First-principles data

Task: estimate the HSE06 result for aluminum monophosphide (#136).
Answer: calculated bandgap 2.51 eV
As measured, AlP (zincblende, F-43m) has a band gap of 2.42 eV (300 K, indirect).